Task: estimate the ωB97X-D3(BJ) result for gaseous MoCl5(NHMe2)⁺ (singlet, cation of: pentachloro(dimethylamine)molybdenum) (remark: a ground state's spin is unsure).
Answer: maximum Cl–Mo–N valence angle 174 °